Calculated properties

formula & space group & case & functional & result \\
\hline
trigonal MnNb$_{2}$S$_{4}$Se$_{2}$ & P3m1, #156 & AFM, alternating (0001) planes & r2SCAN+rVV10 & computed VBM–CBM gap 0.00 eV \\
monoclinic Sc$_{6}$Se$_{4}$Te & C2/m, #12 & - & MACE-MPA-0 (machine-learned potential) & formation energy per atom -1.33 eV atom⁻¹ \\
triclinic C$_{6}$H$_{6}$N$_{2}$O$_{2}$Te & P-1, #2 & pressure: 1 GPa & HSE06+D3(BJ) & computed lowest direct bandgap 2.974 eV; direction-averaged hole mass m$_{h}$ (harmonic mean) 1.871 m0 \\
orthorhombic CH$_{3}$SiNO & Pnma, #62 & - & DFT-LDA & computed lowest direct bandgap 5.460 eV \\